Calculated properties

Within RPBE against the same mixture relaxed again, B2Nb2Ru [P4/mnc, no. 128] (compare: mixture) is found to have a RPBE reaction energy for formation from the competing phases of 32 meV/atom.